r²SCAN run on MgAl5O8 (F-43m) finished: energy width ΔE of the transparent range above the lowest plasmon resonance = 0.00 eV, width of the photon-energy range with indefinite permittivity = 0.00 eV, CIELAB chroma C*ab = 38, CIELAB L* = 28, color coordinate a* = 32, b* value = 21
r²SCAN+rVV10 run on In₂Y₂Se₅ (P3̄m1) finished: energy width ΔE of the transparent range above the lowest plasmon resonance = 0.00 eV, width of the photon-energy range with indefinite permittivity = 0.18 eV, CIELAB chroma C*ab = 4, CIELAB L* = 61, color coordinate a* = 3, b* value = -2
r²SCAN run on anti-ThCr2Si2-type BiEr₂O₂ finished: energy width ΔE of the transparent range above the lowest plasmon resonance = 0.45 eV, width of the photon-energy range with indefinite permittivity = 2.02 eV, CIELAB chroma C*ab = 52, CIELAB L* = 73, color coordinate a* = 16, b* value = 49
r²SCAN+rVV10 run on TiCu₃Te₄ (P4̄3m) finished: energy width ΔE of the transparent range above the lowest plasmon resonance = 0.00 eV, width of the photon-energy range with indefinite permittivity = 0.00 eV, CIELAB chroma C*ab = 10, CIELAB L* = 70, color coordinate a* = -4, b* value = 9
r²SCAN run on ReMgSr₂O₆ (C2/m) finished: energy width ΔE of the transparent range above the lowest plasmon resonance = 2.05 eV, width of the photon-energy range with indefinite permittivity = 0.00 eV, CIELAB chroma C*ab = 9, CIELAB L* = 44, color coordinate a* = 0.00, b* value = -9
r²SCAN run on Rb₂Cs₄O (P2₁/m) finished: energy width ΔE of the transparent range above the lowest plasmon resonance = 11.24 eV, width of the photon-energy range with indefinite permittivity = 0.00 eV, CIELAB chroma C*ab = 39, CIELAB L* = 52, color coordinate a* = 14, b* value = 36
r²SCAN run on Ti4O3N (Pm-3m) finished: energy width ΔE of the transparent range above the lowest plasmon resonance = 0.72 eV, width of the photon-energy range with indefinite permittivity = 0.00 eV, CIELAB chroma C*ab = 4, CIELAB L* = 93, color coordinate a* = -2, b* value = 3
r²SCAN run on NbTiN₂ (P4/mmm) finished: energy width ΔE of the transparent range above the lowest plasmon resonance = 0.00 eV, width of the photon-energy range with indefinite permittivity = 0.00 eV, CIELAB chroma C*ab = 12, CIELAB L* = 94.4, color coordinate a* = -2, b* value = 12
r²SCAN run on Ho₅S₇ (C2/m) finished: energy width ΔE of the transparent range above the lowest plasmon resonance = 0.21 eV, width of the photon-energy range with indefinite permittivity = 0.60 eV, CIELAB chroma C*ab = 9, CIELAB L* = 46, color coordinate a* = 1, b* value = -9